Calculated properties

methylated amorphous SiO₂ with 2.8 × 10¹⁴ Si-CH₃/cm² and 1.4 × 10¹⁴ OH/cm² (SiOCH model), reaction O-H* + Ru(dmpd)2 → O-Ru(dmpd)* + Hdmpd (Ru(dmpd)2 = bis(2,4-dimethylpentadienyl)ruthenium) at a full inhibitor layer of acetic acid (bound by AcOH + OH* → C2H3O2* + H2O; 0.7 per nm²), lateral cell area 1.45 nm², under 10 Pa of gas; transition-state theory on r2SCAN+rVV10 (remark: not checked against measurements; a higher saddle may lie on the way; from a constrained structure, not a true saddle; one patch of a glass that a learned potential made; the slab may have a lower form; the true top may be higher; with estimated vibrations); Arrhenius activation energy of the surface reaction starting from the adsorbed state at 250 °C 2.60 eV; log10 of the prefactor of the reaction from the adsorbed state in s⁻¹ at 250 °C 14.4; log10 of the first-order rate constant for reaction of the adsorbed species, in s⁻¹, at 250 °C -10.6; log10(k_rev/s⁻¹) at 250 °C 10.9; log10 of the reaction probability at 250 °C -24.7